Formula & Symmetry & Functional & Result \\
\hline
ordered Li$_{4}$Sn$_{0.5}$Si$_{0.5}$ & P4/m & the RPA on formation and cohesion (on PBEsol's orbitals) & RPA atomization energy per atom 2.22 eV/atom \\
CuLiTe & P4/nmm & HSE06 & average volume per atom 19 Å³/atom \\